Computed values

crystal; case; method; remark; result
gaseous RuCl2(OH); name: dichloro(hydroxo)ruthenium; ωB97M-V//ωB97X-D3(BJ); a ground state's spin is unsure; "positive-ion energy change on relaxing from the neutral's geometry -0.47 eV; E(anion, optimized) − E(anion, neutral geometry) -0.50 eV"
gaseous Ir(SiH3)(CO)4; name: tetracarbonyl(silyl)iridium; ωB97M-V//ωB97X-D3(BJ); -; positive-ion energy change on relaxing from the neutral's geometry -1.40 eV
gaseous SiCl2I2; name: dichlorodiiodosilane; ωB97M-V//ωB97X-D3(BJ); -; "positive-ion energy change on relaxing from the neutral's geometry -0.48 eV; E(anion, optimized) − E(anion, neutral geometry) -1.25 eV"
gaseous MoBr(CO)3; name: bromotricarbonylmolybdenum; ωB97M-V//ωB97X-D3(BJ); -; "positive-ion energy change on relaxing from the neutral's geometry -0.51 eV; E(anion, optimized) − E(anion, neutral geometry) -0.37 eV"
gaseous In(OiPr); name: isopropoxoindium; ωB97M-V//ωB97X-D3(BJ); -; positive-ion energy change on relaxing from the neutral's geometry -0.30 eV
gaseous Se(SiH3)2; name: bis(silyl)selenium; ωB97M-V//ωB97X-D3(BJ); -; positive-ion energy change on relaxing from the neutral's geometry -0.34 eV
gaseous TeH(SH); name: hydrido(sulfanyl)tellurium; ωB97M-V//ωB97X-D3(BJ); -; "positive-ion energy change on relaxing from the neutral's geometry -0.46 eV; E(anion, optimized) − E(anion, neutral geometry) -0.96 eV"
gaseous NbCl3; name: niobium trichloride; ωB97M-V//ωB97X-D3(BJ); -; "positive-ion energy change on relaxing from the neutral's geometry -0.26 eV; E(anion, optimized) − E(anion, neutral geometry) -0.34 eV"
gaseous Si(iBu)Cl2; name: dichloro(isobutyl)silicon; ωB97M-V//ωB97X-D3(BJ); -; "positive-ion energy change on relaxing from the neutral's geometry -1.23 eV; E(anion, optimized) − E(anion, neutral geometry) -0.92 eV"
gaseous AsO2Cl; name: chlorodioxoarsenic; ωB97M-V//ωB97X-D3(BJ); -; "positive-ion energy change on relaxing from the neutral's geometry -0.54 eV; E(anion, optimized) − E(anion, neutral geometry) -1.62 eV"
gaseous SiH(NMe2); name: (dimethylamido)hydridosilicon; ωB97M-V//ωB97X-D3(BJ); -; positive-ion energy change on relaxing from the neutral's geometry -0.37 eV
gaseous Ni(CO)2(CNMe); name: dicarbonyl(methyl isocyanide)nickel; ωB97M-V//ωB97X-D3(BJ); -; "positive-ion energy change on relaxing from the neutral's geometry -0.61 eV; E(anion, optimized) − E(anion, neutral geometry) -0.34 eV"
gaseous GaCl2(NEtMe); name: dichloro(ethylmethylamido)gallium; ωB97M-V//ωB97X-D3(BJ); -; positive-ion energy change on relaxing from the neutral's geometry -0.42 eV
gaseous SnHBr2; name: dibromohydridotin; ωB97M-V//ωB97X-D3(BJ); -; "positive-ion energy change on relaxing from the neutral's geometry -0.95 eV; E(anion, optimized) − E(anion, neutral geometry) -0.72 eV"
gaseous SiCl2(NMe2)2; name: dichlorobis(dimethylamino)silane; ωB97M-V//ωB97X-D3(BJ); -; positive-ion energy change on relaxing from the neutral's geometry -0.66 eV
gaseous Rh(dmae); name: (2-dimethylaminoethoxo)rhodium; ωB97M-V//ωB97X-D3(BJ); "a ground state's spin is unsure; spin-contaminated"; positive-ion energy change on relaxing from the neutral's geometry -0.26 eV